Computed values

goethite (FeO(OH)) in Pnma, gap: HSE06, wavelength: 589, thickness: 500 by DFT-r2SCAN -> computed Kane energy E_P of the lowest direct interband transition 0.00 eV
tetragonal Ba2TaCu3P4 in P42/nnm by DFT-r2SCAN -> ΔH_f -0.86 eV/atom
tetragonal Gd2Cu6P5 in I4/mmm by DFT-r2SCAN -> volume per atom 15.3 Å³ per atom
monoclinic Bi2ThO4F2 in C2/m by DFT-r2SCAN -> crystal density 8.94 g/cm³, atomisation energy per atom 5.28 eV/atom
Cs2BiCrS4 in R-3m by r2SCAN+rVV10 (remark: the magnetic order is undecided) -> magnetic moment 0.38 μB/atom
trigonal MnTiN2 in P3m1 by DFT-r2SCAN -> magnetisation with non-collinear order allowed 0.00 T, energy gain of the most stable spin configuration, collinear or otherwise, over ferromagnetic alignment 527 meV per magnetic atom
triclinic Cr2Si4O11 in P1 by r2SCAN+U -> volume per atom 12.7 Å³ per atom
tetragonal Sr2CoSbO6 in P4/m by DFT-r2SCAN -> ΔH_f -2.21 eV/atom
half-Heusler GdPdBi by DFT-r2SCAN -> bulk elastic modulus 84 GPa
tetragonal BaReN2 in I-42d by DFT-r2SCAN -> magnetic moment 0.00 μB/atom
tetragonal ScNi2P2 in I4/mmm by DFT-r2SCAN -> ΔH_f -1.01 eV/atom
hexagonal Pb2MnTcO6 in P63mc by r2SCAN+rVV10 -> largest atom-resolved magnetic moment 2.27 Bohr magnetons, magnetisation μ_0M 0.00 T
tetragonal MgPt2Zn in I4/mmm by DFT-r2SCAN -> crystal density 13.52 g/cm³, atomisation energy per atom 4.42 eV/atom, density of states at the Fermi energy 0.22 per eV per atom
gamma-Ge3N4 in Fd-3m by AFQMC on cohesion (against r2SCAN) -> AFQMC correction to E_coh 0.12 eV/atom
TlAlSi2Te6 in P312 by HSEsol -> computed E_g 0.14 eV
double perovskite Sr2MnUO6 by r2SCAN+U -> magnetic moment 0.50 μB/atom
triclinic Cs2CuBeF6 in P-1 by DFT-r2SCAN -> ΔH_f -2.86 eV/atom
Ta5Co3 in I4/mcm by DFT-PBE -> crystal density 14.63 g/cm³, atomisation energy per atom 7.11 eV/atom, density of states at the Fermi energy 1.32 per eV per atom
orthorhombic RbInH2 in Cmcm, start: r²SCAN by G0W0 from r2SCAN -> smallest direct energy gap from single-shot GW with r²SCAN orbitals and eigenvalues 1.98 eV, energy of the minimum direct gap above E_g in r²SCAN-based G₀W₀ 0.02 eV
orthorhombic Zr3TiCdAl2 in Pmmm by DFT-r2SCAN -> magnetic moment 0.00 μB/atom
rhombohedral TbMg9 in R-3m, treated as non-magnetic by DFT-PBE -> ΔH_f -0.01 eV/atom
monoclinic Rb3LuF6 in P21/c by DFT-r2SCAN -> volume per atom 20.4 Å³ per atom
Zr2ZnGa6 in Pmmm, no spin by DFT-PBE -> ΔH_f -0.41 eV/atom
orthorhombic YRh2PtGa2 in Cmmm by DFT-r2SCAN -> crystal density 10.22 g/cm³, formation energy with respect to competing phases 22 meV/atom, atomisation energy per atom 5.31 eV/atom, density of states at the Fermi energy 0.44 per eV per atom
cubic CsK2Sb by HSEsol -> computed minimum direct energy gap 1.71 eV, computed fundamental gap including spin–orbit effects 1.53 eV, crystal density 3.56 g/cm³, formation energy with respect to competing phases -6 meV/atom; vs observed: band gap 1.0 eV (cubic, AlCu2Mn type, p-type)
RbLu2F7 in Pmmn by r2SCAN+rVV10 -> ΔH_f -4.12 eV/atom
Y3Co2N3 in I4/mmm by DFT-r2SCAN (remark: the magnetic order is undecided) -> magnetic moment 0.00 μB/atom
rhombohedral Ni(ClO4)2 in R-3 by DFT-HSE06 -> computed minimum direct energy gap 5.66 eV
CeNi4B in P6/mmm by DFT-r2SCAN -> magnetic moment 0.00 μB/atom
triclinic BaBeSi2Te6 in P1 by r2SCAN+rVV10 -> volume per atom 31.4 Å³ per atom
La3CrAs5 in P63/mcm by r2SCAN+rVV10 -> largest atom-resolved magnetic moment 2.72 Bohr magnetons, magnetisation μ_0M 0.00 T, Fermi-level spin polarization magnitude 0.0 %
anti-Ruddlesden–Popper Ca4As2O in I4/mmm by DFT-r2SCAN -> modulus of rigidity (G) 46 GPa, Young modulus 111 GPa